Simulation summary

Task: estimate the r2SCAN+SOC result for CuRh₃ (R-3m) (remark: doubtful: it includes the strain energy of another functional's geometry).
Answer: E_f 0.0 eV per atom

Task: estimate the WC result for the (110) surface of SrCaAg (I4mm) (10.7 Å film).
Answer: average DOS within approximately ±0.2 eV of the Fermi level 0.906 states/eV per atom

Task: estimate the r2SCAN+SOC result for Pd substituting for Ir in IrRhZnGa (F-43m) (25% Pd).
Answer: average DOS within approximately ±0.4 eV of the Fermi level 0.221 states/eV per atom

Q: What does TPSS give for LaSAt (R-3m)?
A: The computed widest DOS gap near the Fermi level EF is 2.415 eV and the computed occupied-unoccupied gap is 2.415 eV.

Task: estimate the DFT (r2SCAN) result for the (001) Au₂TlRbI₄ surface (I222) (thickness t = 13.0 Å).
Answer: surface energy per unit area 0.1 J/m²

Q: What does DFT (PBEsol) give for a neutral Si vacancy (12-fold site) in TiCo6Si5 (P2/m) (48-atom cell)?
A: The average DOS within approximately ±0.4 eV of the Fermi level is 0.648 states/eV per atom, the degree of spin polarisation around EF is 0.31 % and the highest spin moment of any atom is 0.429 μ_B.

Task: estimate the DFT (PBEsol) result for a neutral vacancy on the As sublattice (VAs) (site 1 of 2) in Ga₄N₃As (Pm) (calculated in a cell of 32 atoms).
Answer: average DOS within approximately ±0.4 eV of the Fermi level 0.062 states/eV per atom

Task: estimate the DFT (PBEsol) result for Zr₄SiC₂ (Cmcm).
Answer: average volume per atom 16 Å³/atom